O solute at the Σ5(001) twist GB in bcc Mo, interstitial impurity, 2.01 impurity atoms per nm²; r2SCAN; shortest O-Mo distance 2.14 Å; Bader charge of the O solute -1.25 e; expansion normal to the boundary, relative to the clean one 0.06 Å